Relaxed structures from a DFT study of B substituting for Si at the coincidence interface of C54 TiSi2(001) with N-terminated TiN(111)

They can include metastable forms and reference structures, such as a clean host or a free molecule. Learned potentials proposed many of the starting structures, and made any amorphous part.

A slab (BN76Si79Ti97), relaxed in r2SCAN with the first 59 atoms held:
253
Lattice="11.873 4.1324 0 2.3153 12.3972 0 0 0 33.91" pbc="T T F"
Ti 6.746 12.921 12.448
Ti 1.578 0.713 12.522
Ti 6.043 2.951 12.542
Ti 7.681 5.336 12.515
Ti 4.798 5.538 12.549
Ti 12.162 7.48 12.549
Ti 9.275 7.725 12.517
Ti 6.421 7.929 12.505
Ti 3.5 8.15 12.505
Ti 7.993 10.312 12.549
Ti 5.175 10.5 12.481
Ti 3.167 3.127 12.57
Ti 10.599 5.1 12.567
Ti 1.856 5.755 12.616
Ti 10.864 10.109 12.579
Ti 2.295 10.737 12.608
Ti 12.488 12.507 12.615
Ti 9.603 12.75 12.583
Ti 11.27 15.127 12.567
N 4.554 2.164 13.589
N 1.678 2.338 13.645
N 10.671 6.753 13.614
N 7.794 7.007 13.595
N 2.052 7.411 13.627
N 6.182 4.607 13.705
N 6.521 9.55 13.667
N 10.901 11.841 13.749
N 5.36 12.186 13.702
N 9.073 4.479 13.825
N 9.327 9.389 13.814
N 3.772 9.729 13.78
N 8.017 12.063 13.768
N 2.46 12.357 13.805
N 9.78 14.42 13.758
N 12.162 9.112 13.855
N 12.675 14.261 13.866
N 3.288 4.793 14.218
N 4.884 7.175 14.187
Si 6.691 12.444 15.05
Si 4.202 8.616 15.145
Ti 4.228 11.303 15.128
Ti 9.151 11.1 15.164
Ti 4.386 2.995 15.349
Si 9.044 5.598 15.298
Si 4.327 5.831 15.348
Ti 6.818 7.095 15.321
Ti 11.35 15.359 15.311
Si 1.913 1.937 15.376
Si 6.701 4.378 15.406
Ti 11.506 7.205 15.37
Si 9.211 8.439 15.38
Si 6.61 9.917 15.395
Si 11.436 12.152 15.444
Si 13.279 13.705 15.445
Si 9.079 14.273 15.39
Si 11.72 4.642 15.452
Ti 1.909 7.104 15.523
Si 11.635 9.757 15.483
Si 2.072 4.324 15.581
N 0.057 0.026 6.519
N 4.558 2.206 6.512
N 1.672 2.425 6.52
N 9.057 4.37 6.523
N 6.173 4.591 6.523
N 3.288 4.813 6.53
N 10.67 6.77 6.522
N 7.788 6.981 6.512
N 4.9 7.196 6.518
N 2.019 7.417 6.543
N 12.283 9.168 6.538
N 9.408 9.379 6.518
N 6.522 9.592 6.503
N 3.632 9.807 6.517
N 11.026 11.769 6.539
N 8.145 11.99 6.509
N 5.254 12.208 6.5
N 12.634 14.158 6.536
N 9.763 14.379 6.526
Ti 3.053 1.476 7.331
Ti 12.047 5.822 7.35
Ti 9.166 6.039 7.343
Ti 6.284 6.261 7.342
Ti 7.902 8.651 7.332
Ti 5.017 8.867 7.333
Ti 9.516 11.044 7.348
Ti 6.636 11.263 7.318
Ti 3.754 11.476 7.332
Ti 8.251 13.658 7.337
Ti 7.55 3.651 7.351
Ti 4.666 3.869 7.351
Ti 1.787 4.086 7.361
Ti 3.4 6.478 7.363
Ti 10.783 8.431 7.354
Ti 2.137 9.083 7.37
Ti 12.395 10.827 7.383
Ti 11.133 13.433 7.368
Ti 12.748 15.825 7.356
N 1.559 0.751 8.874
N 6.064 2.924 8.876
N 3.172 3.153 8.881
N 10.56 5.099 8.886
N 7.686 5.311 8.88
N 4.786 5.532 8.894
N 1.904 5.752 8.906
N 12.167 7.501 8.886
N 9.288 7.712 8.881
N 6.401 7.917 8.867
N 3.519 8.138 8.885
N 10.9 10.107 8.91
N 8.028 10.32 8.868
N 5.136 10.54 8.858
N 2.256 10.748 8.89
N 12.513 12.495 8.912
N 9.646 12.714 8.892
N 6.759 12.938 8.865
N 11.266 15.103 8.901
Ti 4.561 2.233 10.02
Ti 1.671 2.425 10.043
Ti 9.066 4.371 10.035
Ti 10.676 6.762 10.037
Ti 7.778 6.968 10.024
Ti 4.897 7.191 10.023
Ti 9.405 9.376 10.031
Ti 6.517 9.588 10.017
Ti 3.638 9.8 10.036
Ti 8.146 11.988 10.008
Ti 5.249 12.2 9.986
Ti 9.764 14.391 10.037
Ti 6.174 4.595 10.07
Ti 3.294 4.816 10.069
Ti 2.022 7.402 10.095
Ti 12.289 9.165 10.065
Ti 11.026 11.773 10.091
Ti 2.378 12.409 10.059
Ti 12.65 14.152 10.068
N 6.644 11.252 11.228
N 3.058 1.486 11.259
N 7.57 3.651 11.299
N 4.665 3.881 11.309
N 1.793 4.09 11.321
N 12.067 5.813 11.29
N 9.186 6.041 11.294
N 6.272 6.252 11.291
N 3.397 6.466 11.327
N 10.784 8.451 11.298
N 7.893 8.651 11.267
N 5.026 8.847 11.256
N 2.135 9.081 11.327
N 9.499 11.059 11.322
N 3.772 11.46 11.294
N 11.129 13.45 11.332
N 8.259 13.67 11.264
N 12.772 15.82 11.328
N 12.388 10.828 11.353
Ti 3.097 9.142 17.376
Ti 7.898 9.148 17.428
Si 3.058 11.853 17.45
Si 7.866 11.901 17.393
Ti 5.547 13.338 17.383
Ti 10.286 5.037 17.464
Ti 5.528 5.077 17.514
Si 3.236 6.415 17.538
Si 5.499 7.808 17.508
Si 10.285 10.527 17.51
Si 5.509 10.64 17.454
Ti 10.246 13.301 17.453
Si 12.649 14.775 17.522
Si 0.864 2.349 17.595
Si 5.587 2.349 17.59
Si 3.188 3.651 17.582
Si 7.852 3.651 17.567
Si 7.986 6.449 17.568
Si 10.252 7.729 17.566
Ti 12.715 9.172 17.661
Si 12.586 11.847 17.695
Si 7.966 10.561 19.529
Si 5.457 11.93 19.549
Ti 0.783 0.868 19.618
Si 3.185 7.775 19.622
Si 7.882 7.783 19.645
Ti 5.534 9.219 19.633
Ti 10.329 9.164 19.641
Si 3.186 10.552 19.588
Si 10.264 11.899 19.631
Ti 7.852 13.279 19.629
Si 3.203 2.284 19.702
Si 0.818 3.574 19.738
Si 5.453 3.635 19.727
Si 10.187 3.681 19.665
Ti 3.19 5.041 19.666
Ti 7.882 5.058 19.737
Si 10.335 6.423 19.67
Si 5.541 6.508 19.697
Ti 12.618 13.356 19.667
Si 10.23 14.721 19.689
Si 12.765 10.587 19.773
Si 2.131 8.65 21.623
Ti 6.788 11.226 21.627
Si 11.546 8.59 21.733
Si 9.116 9.838 21.73
Si 4.286 12.528 21.676
Si 2.021 5.416 21.84
Si 11.392 5.53 21.758
Ti 9.115 7.106 21.817
Si 6.793 8.584 21.79
Si 4.351 9.986 21.821
Si 9.089 12.612 21.755
Si 6.533 13.743 21.772
Si 11.391 14.022 21.84
Ti 13.775 15.353 21.753
Ti 6.67 3.024 21.912
Si 9.1 4.411 21.897
Si 4.361 4.562 21.927
Si 6.635 5.84 21.85
Ti 11.496 11.263 21.855
Ti 1.938 2.834 21.993
Ti 4.324 7.222 21.986
Si 1.837 7.141 23.435
Si 4.267 2.758 23.595
Si 11.326 7.111 23.64
Si 1.97 9.74 23.845
Si 6.807 4.725 23.914
Si 9.122 8.608 23.884
Si 11.692 9.825 23.92
Si 7.073 9.992 23.859
Ti 9.375 11.196 23.88
Ti 5.296 12.118 23.935
Si 9.161 13.755 23.853
Si 9.056 5.722 24.043
Ti 6.783 7.34 24.031
Si 11.538 12.781 24.031
Si 4.842 9.215 24.086
Ti 11.308 15.384 24.051
Si 13.868 16.272 24.119
Ti 2.938 4.895 24.249
Si 1.821 2.6 24.62
Ti 3.182 7.838 25.396
Si 7.567 12.737 25.44
Ti 5.94 3.076 25.504
Si 5.1 5.673 25.492
Si 3.527 10.453 25.666
Si 1.162 0.521 25.826
Ti 10.834 8.647 25.858
B 10.736 10.839 25.976
Ti 10.392 4.889 26.145
Si 8.216 8.249 26.1
Ti 10.111 13.041 26.111
Ti 12.814 14.243 26.093
Ti 7.647 5.564 26.169
Si 12.478 11.786 26.349
Si 8.813 10.622 26.421
Si 8.4 3.172 26.665
Si 9.601 6.905 27.351

A slab (BN76Si79Ti97), relaxed in r2SCAN with the first 59 atoms held:
253
Lattice="11.873 4.1324 0 2.3153 12.3972 0 0 0 33.91" pbc="T T F"
Ti 6.746 12.921 12.448
Ti 1.578 0.713 12.522
Ti 6.043 2.951 12.542
Ti 7.681 5.336 12.515
Ti 4.798 5.538 12.549
Ti 12.162 7.48 12.549
Ti 9.275 7.725 12.517
Ti 6.421 7.929 12.505
Ti 3.5 8.15 12.505
Ti 7.993 10.312 12.549
Ti 5.175 10.5 12.481
Ti 3.167 3.127 12.57
Ti 10.599 5.1 12.567
Ti 1.856 5.755 12.616
Ti 10.864 10.109 12.579
Ti 2.295 10.737 12.608
Ti 12.488 12.507 12.615
Ti 9.603 12.75 12.583
Ti 11.27 15.127 12.567
N 4.554 2.164 13.589
N 1.678 2.338 13.645
N 10.671 6.753 13.614
N 7.794 7.007 13.595
N 2.052 7.411 13.627
N 6.182 4.607 13.705
N 6.521 9.55 13.667
N 10.901 11.841 13.749
N 5.36 12.186 13.702
N 9.073 4.479 13.825
N 9.327 9.389 13.814
N 3.772 9.729 13.78
N 8.017 12.063 13.768
N 2.46 12.357 13.805
N 9.78 14.42 13.758
N 12.162 9.112 13.855
N 12.675 14.261 13.866
N 3.288 4.793 14.218
N 4.884 7.175 14.187
Si 6.691 12.444 15.05
Si 4.202 8.616 15.145
Ti 4.228 11.303 15.128
Ti 9.151 11.1 15.164
Ti 4.386 2.995 15.349
Si 9.044 5.598 15.298
Si 4.327 5.831 15.348
Ti 6.818 7.095 15.321
Ti 11.35 15.359 15.311
Si 1.913 1.937 15.376
Si 6.701 4.378 15.406
Ti 11.506 7.205 15.37
Si 9.211 8.439 15.38
Si 6.61 9.917 15.395
Si 11.436 12.152 15.444
Si 13.279 13.705 15.445
Si 9.079 14.273 15.39
Si 11.72 4.642 15.452
Ti 1.909 7.104 15.523
Si 11.635 9.757 15.483
Si 2.072 4.324 15.581
N 0.057 0.026 6.519
N 4.558 2.206 6.512
N 1.672 2.425 6.519
N 9.057 4.371 6.523
N 6.173 4.591 6.523
N 3.288 4.813 6.53
N 10.67 6.77 6.522
N 7.788 6.981 6.512
N 4.901 7.196 6.518
N 2.019 7.417 6.542
N 12.283 9.168 6.538
N 9.409 9.379 6.518
N 6.522 9.592 6.504
N 3.632 9.807 6.517
N 11.026 11.769 6.539
N 8.145 11.99 6.509
N 5.254 12.208 6.5
N 12.634 14.158 6.536
N 9.763 14.379 6.526
Ti 3.053 1.476 7.33
Ti 12.047 5.822 7.349
Ti 9.166 6.039 7.343
Ti 6.284 6.261 7.342
Ti 7.902 8.651 7.332
Ti 5.017 8.867 7.333
Ti 9.516 11.044 7.348
Ti 6.636 11.263 7.318
Ti 3.754 11.476 7.332
Ti 8.251 13.658 7.337
Ti 7.55 3.651 7.351
Ti 4.666 3.869 7.351
Ti 1.787 4.086 7.361
Ti 3.4 6.478 7.363
Ti 10.783 8.431 7.354
Ti 2.137 9.083 7.37
Ti 12.395 10.827 7.383
Ti 11.133 13.433 7.368
Ti 12.748 15.825 7.355
N 1.56 0.751 8.874
N 6.064 2.924 8.876
N 3.172 3.152 8.881
N 10.56 5.099 8.886
N 7.687 5.312 8.879
N 4.786 5.532 8.894
N 1.904 5.752 8.906
N 12.167 7.501 8.886
N 9.288 7.712 8.881
N 6.401 7.917 8.867
N 3.519 8.138 8.885
N 10.9 10.106 8.91
N 8.029 10.32 8.868
N 5.136 10.54 8.858
N 2.256 10.748 8.889
N 12.513 12.495 8.912
N 9.646 12.714 8.891
N 6.759 12.938 8.865
N 11.266 15.103 8.9
Ti 4.561 2.233 10.019
Ti 1.671 2.424 10.042
Ti 9.066 4.371 10.034
Ti 10.677 6.762 10.038
Ti 7.778 6.968 10.024
Ti 4.897 7.192 10.023
Ti 9.405 9.376 10.03
Ti 6.518 9.589 10.017
Ti 3.638 9.8 10.036
Ti 8.145 11.988 10.008
Ti 5.249 12.2 9.986
Ti 9.763 14.391 10.037
Ti 6.174 4.596 10.071
Ti 3.294 4.815 10.069
Ti 2.022 7.401 10.095
Ti 12.288 9.165 10.065
Ti 11.026 11.773 10.091
Ti 2.378 12.409 10.06
Ti 12.651 14.153 10.068
N 6.644 11.252 11.228
N 3.058 1.486 11.259
N 7.57 3.651 11.299
N 4.665 3.881 11.309
N 1.793 4.089 11.32
N 12.067 5.813 11.29
N 9.186 6.041 11.294
N 6.273 6.252 11.291
N 3.397 6.466 11.327
N 10.784 8.451 11.298
N 7.893 8.652 11.267
N 5.026 8.847 11.256
N 2.134 9.08 11.327
N 9.499 11.059 11.322
N 3.772 11.46 11.295
N 11.13 13.45 11.332
N 8.259 13.67 11.263
N 12.772 15.82 11.328
N 12.389 10.828 11.353
Ti 3.101 9.149 17.361
Ti 7.898 9.173 17.446
Si 3.086 11.89 17.449
Si 7.855 11.901 17.436
Ti 5.541 13.334 17.427
Si 7.854 3.635 17.542
Ti 10.287 5.045 17.453
Ti 5.526 5.07 17.497
Si 3.231 6.413 17.526
Si 7.991 6.453 17.532
Si 5.508 7.817 17.46
Si 10.288 10.527 17.546
Si 5.536 10.691 17.483
Ti 10.239 13.285 17.46
Si 12.65 14.772 17.505
Si 0.866 2.341 17.621
Si 5.579 2.318 17.587
Si 3.185 3.635 17.59
Si 10.266 7.765 17.584
Ti 12.718 9.169 17.658
Si 12.571 11.834 17.687
Si 3.181 10.57 19.515
Si 10.203 3.673 19.615
Si 5.538 6.517 19.639
Si 3.166 7.787 19.595
Si 7.905 7.771 19.602
Ti 5.536 9.192 19.563
Si 7.904 10.604 19.637
Ti 0.849 0.861 19.671
Si 5.471 3.632 19.686
Ti 3.19 5.056 19.651
Ti 7.9 5.055 19.673
Si 10.344 6.42 19.651
Ti 10.28 9.18 19.717
Si 5.464 11.909 19.706
Si 10.206 11.891 19.672
Ti 7.871 13.284 19.678
Ti 12.613 13.343 19.654
Si 10.239 14.713 19.667
Si 3.22 2.279 19.754
Si 0.837 3.597 19.755
Si 12.751 10.577 19.772
Si 2.13 8.648 21.619
Si 4.271 9.991 21.626
Si 11.449 5.535 21.711
Si 6.815 8.497 21.672
Si 11.589 8.6 21.742
Ti 13.777 15.345 21.674
Si 9.119 4.391 21.808
Si 4.376 4.589 21.824
Si 6.65 5.825 21.754
Ti 9.124 7.13 21.78
Si 6.548 13.719 21.814
Si 11.398 14.034 21.804
Ti 6.693 3.001 21.88
Si 2.037 5.471 21.857
Ti 4.316 7.183 21.937
Si 9.043 9.88 21.888
Ti 11.508 11.265 21.85
Si 9.049 12.569 21.862
Ti 1.958 2.872 22.015
Ti 6.652 11.14 21.974
Si 4.254 12.51 22.032
Si 4.484 2.959 23.464
Si 1.953 7.229 23.528
Si 11.231 6.986 23.552
Si 5.318 9.215 23.566
Si 6.862 4.689 23.78
Si 11.563 4.115 23.904
Si 9.057 5.717 23.889
Ti 6.971 7.282 23.928
Si 2.112 9.948 23.855
Si 11.822 9.852 23.891
Si 11.665 12.79 23.9
Si 9.364 13.799 23.891
Si 9.33 8.639 24
Ti 11.455 15.448 24.02
Ti 9.495 11.203 24.074
Ti 2.904 4.86 24.254
Ti 5.539 13.202 24.262
Si 6.754 10.968 24.666
Si 1.429 2.69 24.949
Ti 3.627 8.178 25.157
Si 5.106 5.755 25.318
Si 4.253 10.698 25.372
Ti 6.08 3.086 25.454
Ti 11.371 8.361 25.714
Si 8.033 12.943 25.813
Si 1.07 0.443 25.851
Ti 10.514 5.374 25.861
Ti 7.559 5.477 26.002
Si 8.861 7.6 26.084
Si 8.292 9.936 26.111
Si 13.049 12.34 26.112
Ti 10.653 13.351 26.101
Ti 13.486 14.896 26.181
Si 11.177 10.801 26.465
B 9.34 11.55 26.488
Si 8.821 3.43 26.659

A slab (N76Si80Ti97), relaxed in r2SCAN with the first 59 atoms held:
253
Lattice="11.873 4.1324 0 2.3153 12.3972 0 0 0 33.91" pbc="T T F"
Ti 6.746 12.921 12.448
Ti 1.578 0.713 12.522
Ti 6.043 2.951 12.542
Ti 7.681 5.336 12.515
Ti 4.798 5.538 12.549
Ti 12.162 7.48 12.549
Ti 9.275 7.725 12.517
Ti 6.421 7.929 12.505
Ti 3.5 8.15 12.505
Ti 7.993 10.312 12.549
Ti 5.175 10.5 12.481
Ti 3.167 3.127 12.57
Ti 10.599 5.1 12.567
Ti 1.856 5.755 12.616
Ti 10.864 10.109 12.579
Ti 2.295 10.737 12.608
Ti 12.488 12.507 12.615
Ti 9.603 12.75 12.583
Ti 11.27 15.127 12.567
N 4.554 2.164 13.589
N 1.678 2.338 13.645
N 10.671 6.753 13.614
N 7.794 7.007 13.595
N 2.052 7.411 13.627
N 6.182 4.607 13.705
N 6.521 9.55 13.667
N 10.901 11.841 13.749
N 5.36 12.186 13.702
N 9.073 4.479 13.825
N 9.327 9.389 13.814
N 3.772 9.729 13.78
N 8.017 12.063 13.768
N 2.46 12.357 13.805
N 9.78 14.42 13.758
N 12.162 9.112 13.855
N 12.675 14.261 13.866
N 3.288 4.793 14.218
N 4.884 7.175 14.187
Si 6.691 12.444 15.05
Si 4.202 8.616 15.145
Ti 4.228 11.303 15.128
Ti 9.151 11.1 15.164
Ti 4.386 2.995 15.349
Si 9.044 5.598 15.298
Si 4.327 5.831 15.348
Ti 6.818 7.095 15.321
Ti 11.35 15.359 15.311
Si 1.913 1.937 15.376
Si 6.701 4.378 15.406
Ti 11.506 7.205 15.37
Si 9.211 8.439 15.38
Si 6.61 9.917 15.395
Si 11.436 12.152 15.444
Si 13.279 13.705 15.445
Si 9.079 14.273 15.39
Si 11.72 4.642 15.452
Ti 1.909 7.104 15.523
Si 11.635 9.757 15.483
Si 2.072 4.324 15.581
N 0.057 0.026 6.519
N 4.558 2.206 6.512
N 1.672 2.425 6.519
N 9.057 4.37 6.523
N 6.173 4.591 6.523
N 3.288 4.813 6.53
N 10.67 6.77 6.522
N 7.788 6.981 6.512
N 4.901 7.196 6.518
N 2.02 7.417 6.542
N 12.283 9.168 6.538
N 9.409 9.379 6.518
N 6.522 9.592 6.504
N 3.632 9.807 6.517
N 11.026 11.769 6.539
N 8.145 11.99 6.509
N 5.254 12.208 6.5
N 12.634 14.158 6.536
N 9.763 14.379 6.526
Ti 3.053 1.477 7.331
Ti 12.047 5.822 7.349
Ti 9.166 6.039 7.343
Ti 6.284 6.261 7.342
Ti 7.902 8.651 7.332
Ti 5.017 8.867 7.333
Ti 9.516 11.044 7.348
Ti 6.636 11.263 7.318
Ti 3.754 11.476 7.332
Ti 8.251 13.658 7.337
Ti 7.55 3.651 7.351
Ti 4.666 3.869 7.351
Ti 1.787 4.086 7.361
Ti 3.4 6.478 7.363
Ti 10.783 8.431 7.354
Ti 2.137 9.083 7.37
Ti 12.396 10.827 7.383
Ti 11.133 13.433 7.368
Ti 12.748 15.825 7.355
N 1.56 0.751 8.874
N 6.064 2.924 8.876
N 3.172 3.152 8.88
N 10.56 5.099 8.886
N 7.687 5.311 8.879
N 4.786 5.532 8.894
N 1.904 5.752 8.906
N 12.167 7.501 8.886
N 9.288 7.712 8.881
N 6.401 7.917 8.867
N 3.519 8.138 8.885
N 10.9 10.106 8.91
N 8.029 10.32 8.868
N 5.136 10.54 8.858
N 2.256 10.748 8.89
N 12.513 12.495 8.912
N 9.646 12.714 8.891
N 6.759 12.938 8.865
N 11.266 15.103 8.9
Ti 4.561 2.233 10.019
Ti 1.671 2.424 10.042
Ti 9.066 4.371 10.034
Ti 10.677 6.762 10.038
Ti 7.778 6.968 10.024
Ti 4.897 7.192 10.023
Ti 9.405 9.376 10.03
Ti 6.518 9.589 10.017
Ti 3.638 9.8 10.036
Ti 8.145 11.988 10.008
Ti 5.249 12.2 9.986
Ti 9.764 14.391 10.037
Ti 6.174 4.596 10.071
Ti 3.294 4.815 10.069
Ti 2.022 7.401 10.095
Ti 12.288 9.165 10.065
Ti 11.026 11.773 10.091
Ti 2.378 12.409 10.06
Ti 12.65 14.153 10.068
N 6.644 11.252 11.228
N 3.058 1.486 11.259
N 7.57 3.651 11.299
N 4.665 3.881 11.309
N 1.793 4.089 11.32
N 12.067 5.813 11.29
N 9.186 6.041 11.294
N 6.273 6.252 11.291
N 3.397 6.466 11.327
N 10.784 8.451 11.299
N 7.893 8.652 11.267
N 5.026 8.847 11.256
N 2.134 9.08 11.327
N 9.499 11.059 11.322
N 3.772 11.46 11.295
N 11.13 13.45 11.332
N 8.258 13.67 11.263
N 12.772 15.82 11.328
N 12.389 10.828 11.353
Ti 3.102 9.149 17.364
Ti 7.899 9.168 17.449
Si 3.081 11.883 17.449
Si 7.855 11.903 17.433
Ti 5.541 13.334 17.417
Si 7.854 3.638 17.548
Ti 10.287 5.043 17.457
Ti 5.527 5.071 17.502
Si 3.234 6.418 17.526
Si 7.992 6.449 17.542
Si 5.507 7.819 17.47
Si 10.287 10.532 17.532
Si 5.536 10.683 17.485
Ti 10.241 13.289 17.456
Si 12.65 14.772 17.508
Si 0.864 2.339 17.614
Si 5.583 2.318 17.589
Si 3.188 3.636 17.586
Si 10.264 7.757 17.579
Ti 12.718 9.17 17.653
Si 12.577 11.841 17.685
Si 3.181 10.565 19.528
Si 10.197 3.674 19.626
Ti 3.193 5.056 19.644
Si 3.171 7.783 19.601
Si 7.899 7.766 19.618
Ti 5.546 9.191 19.584
Si 7.92 10.6 19.628
Ti 0.839 0.861 19.664
Si 3.213 2.279 19.741
Si 0.838 3.596 19.739
Si 5.474 3.632 19.69
Ti 7.896 5.053 19.692
Si 10.343 6.42 19.656
Si 5.546 6.525 19.651
Ti 10.29 9.185 19.689
Si 5.453 11.917 19.678
Si 10.212 11.895 19.656
Ti 7.87 13.281 19.681
Ti 12.615 13.342 19.659
Si 10.24 14.709 19.674
Si 12.758 10.579 19.76
Si 2.129 8.635 21.626
Si 4.258 9.969 21.649
Si 11.435 5.51 21.709
Si 6.856 8.508 21.73
Si 11.578 8.6 21.712
Ti 13.763 15.328 21.686
Si 9.114 4.38 21.837
Si 4.375 4.601 21.813
Si 2.031 5.473 21.843
Si 6.64 5.824 21.781
Ti 9.121 7.117 21.799
Ti 11.502 11.255 21.829
Si 6.542 13.747 21.801
Si 11.392 14.014 21.811
Ti 6.697 2.991 21.89
Si 9.059 9.868 21.854
Ti 6.646 11.158 21.907
Si 9.057 12.539 21.865
Ti 1.947 2.873 21.997
Ti 4.321 7.184 21.967
Si 4.248 12.514 21.988
Si 4.499 2.99 23.455
Si 11.262 7.005 23.503
Si 1.937 7.211 23.529
Si 5.423 9.249 23.579
Si 6.909 4.662 23.793
Si 11.629 4.1 23.933
Si 9.315 8.577 23.927
Si 11.801 9.832 23.861
Si 2.088 9.939 23.881
Si 11.631 12.721 23.897
Si 9.356 13.761 23.897
Si 9.081 5.736 23.965
Ti 6.937 7.261 24.026
Ti 9.448 11.151 24.107
Ti 11.468 15.409 24.051
Ti 2.867 4.836 24.248
Ti 5.398 13.337 24.201
Si 6.722 11.271 24.494
Si 1.356 2.732 24.984
Ti 3.666 8.175 25.101
Si 5.077 5.743 25.299
Si 4.227 10.729 25.31
Ti 6.092 3.064 25.469
Si 7.817 9.494 25.528
Ti 11.296 8.358 25.698
Si 7.93 12.976 25.744
Si 1.086 0.479 25.912
Ti 10.485 5.205 25.949
Si 13.078 12.363 26.049
Ti 7.527 5.38 26.054
Si 9.008 7.328 26.087
Ti 10.628 13.267 26.085
Ti 13.507 14.902 26.22
Si 11.296 10.768 26.365
Si 8.771 3.302 26.684
Si 9.03 11.095 26.88
